Simulation summary

We ran DD-RSH-CAM on an O_P center in NaP (P2_12_12_1) (at (0.15, 0.18, 0.12), Wyckoff 4a) and found that its (+1/0) level relative to the valence band maximum is 0.40 eV, its (+1/0) level's depth below the conduction band minimum is 1.39 eV, its (0/-1) level relative to the valence band maximum is 0.95 eV and its (0/-1) level's depth below the conduction band minimum is 0.85 eV. We ran r2SCAN with HSE06 band edges on a Si_Ga center in Ga3AlP4 (I-42m) (at (0, 0, 0), Wyckoff 2a) and found that its (+1/0) level relative to the valence band maximum is 2.24 eV and its (+1/0) level's depth below the conduction band minimum is 0.04 eV. We ran DD-RSH-CAM on a Cr_Ag center in Ag2SiO3 (P2_12_12_1) (at (0.1, 0.13, 0.62), Wyckoff 4a) (remark: further charges may be stable) and found that its (+2/+1) level relative to the valence band maximum is 1.50 eV and its (+2/+1) level's depth below the conduction band minimum is 1.65 eV. When a Ni_Mg center in Mg2ZnSeS2 (Cmc2_1) is calculated with HSE06, the (+1/0) level relative to the valence band maximum is 0.13 eV, the (+1/0) level's depth below the conduction band minimum is 3.68 eV, the (0/-1) level relative to the valence band maximum is 2.67 eV and the (0/-1) level's depth below the conduction band minimum is 1.14 eV. When a P_Si center in 24R-SiC (at (0, 0, 0.46), Wyckoff 3a) is calculated with r2SCAN with HSE06 band edges, the (+1/0) level relative to the valence band maximum is 2.54 eV and the (+1/0) level's depth below the conduction band minimum is 0.06 eV. Experiment gives SiC (4H, P63mc) a defect level below the conduction band of 93 meV (for P, donor, deeper of two levels) and a defect level below the conduction band of 120 meV, or 0.12 eV (for P, donor, cubic Si site). We ran r2SCAN with HSE06 band edges on a substitutional vanadium impurity at the Sn site in Cu2ZnSnS4 (I-4) and found that its (+1/0) level relative to the valence band maximum is 0.45 eV, its (+1/0) level's depth below the conduction band minimum is 0.86 eV, its (0/-1) level relative to the valence band maximum is 0.81 eV and its (0/-1) level's depth below the conduction band minimum is 0.50 eV. We ran r2SCAN+rVV10 with HSE06 band edges on a Va_Sr center in Sr2AlGeP (P2_1/m) (atomic position 2e: 0.18, 0.25, 0.4) and found that its (0/-2) level relative to the valence band maximum is 0.20 eV and its (0/-2) level's depth below the conduction band minimum is 0.49 eV. We ran HSE06 on Zn_Ga–Ga_i in monoclinic Ga2O3 (remark: at or just beyond a band edge in HSE06) and found that its (+2/0) level relative to the valence band maximum is 4.30 eV and its (+2/0) level's depth below the conduction band minimum is -0.12 eV.